Simulation summary

compound  theory  VBO (CdBr2 relative to MoTe2) [eV]  CBO (CdBr2 relative to MoTe2) [eV]
4H-CdBr2 (0001) [4H polytype]/hexagonal MoTe2 (0001) heterointerface  r2SCAN+rVV10 with HSE06 band edges  -2.74  -0.0632